We ran r²SCAN+rVV10 with HSE06 band edges on a cubic Al(100) contact on tetragonal ZnSnSb<sub>2</sub>(100) (remark: this method failed a lab check: a barrier's change between two metals on one substrate) and found that its n-SBH is 0.299 eV and its p-SBH is 0.0636 eV.
We ran a dielectric-dependent hybrid + SOC on the Pb0.5Sr0.5GeO3/LaAlO3 interface (substrate: Pb0.5Sr0.5GeO3(001)) and found that its VBM of the first layer relative to the second layer is 0.775 eV, its calculated band gap of the first layer is 1.28 eV and its calculated band gap of the second layer is 5.58 eV.
When Pm-3m LaAlO3(110) on F-43m ZnTe(110) is calculated with r²SCAN+rVV10, the work of separation is 0.431 J/m^2, the minimum interfacial distance is 1.95 Å and the interface dipole potential is -0.600 eV.
We ran r²SCAN+rVV10 on P4/mmm NbRu(101) on P-4m2 AlInP2(100) [zincblende (110)] and found that its minimum interfacial distance is 2.38 Å and its interface dipole potential is -0.359 eV.